Calculated properties

| Crystal | System | Method | Remark | Energy change on dissociation at 0 K [eV] |
|---|---|---|---|---|
| gas-phase dissociation tBuCOOH⁺ → (CH3)3CCO2⁺ (as loosely held pieces) + H | parent molecule: pivalic acid | ωB97M-V//ωB97X-D3(BJ) | not checked against measurements | 0.38 |
| gas-phase dissociation InMe(NHMe)⁻ → InMe⁻ + NHMe | - | ωB97M-V//ωB97X-D3(BJ) | not checked against measurements | 2.72 |